* monoclinic Zn4Cd2STe4Se [Cm]: HSE06 hybrid DFT volume 28.3 Å³/atom
* rhombohedral BiZnK2Cs2Sb [R3m]: DFT (PBEsol) volume 46.7 Å³/atom
* tetragonal ordered Li2RhAl0.5Ga0.5 [P-4m2]: r2SCAN meta-GGA volume 13.1 Å³/atom
* tetragonal magnesium zirconium antimonide (MgZrSb) [I4/mmm]: DFT (PBEsol) volume 22.8 Å³/atom
* orthorhombic intermetallic LiY [Cmmm]: PET-OMat-S (machine-learned potential) volume 25.8 Å³/atom
* triclinic Si4As3NO2 [P1]: HSE06 hybrid DFT volume 18.0 Å³/atom
* NbV7Pd [Imm2]: BEEF-vdW volume 14.2 Å³/atom
* orthorhombic sodium tin chloride (Na2SnCl4) [Cmmm]: DFT-LDA volume 24.3 Å³/atom
* monoclinic ordered Cu2Sn0.5Si0.5S3 [Cm]: DFT (PBEsol) volume 18.3 Å³/atom
* trigonal intermetallic Hf2CuZn6 [P-3m1]: PET-OMat-S (machine-learned potential) volume 15.8 Å³/atom
* Mg3Y3PtPd2 [P-62m]: DFT (PBEsol) volume 21.0 Å³/atom
* Nb2WMo4 [Fmm2]: r2SCAN meta-GGA volume 16.3 Å³/atom
* tetragonal intermetallic Mg4GaSn5 [P4/mmm]: DFT (PBEsol) volume 23.1 Å³/atom
* orthorhombic HgCu2GeSe2Te2 [Fmm2]: r2SCAN meta-GGA volume 25.9 Å³/atom
* orthorhombic intermetallic Ni2Pt2Ag5 [Immm]: r2SCAN meta-GGA volume 15.5 Å³/atom
* orthorhombic ordered Cs0.5Rb0.5Na2As0.75P0.25 [Fmm2]: HSE06 hybrid DFT volume 32.5 Å³/atom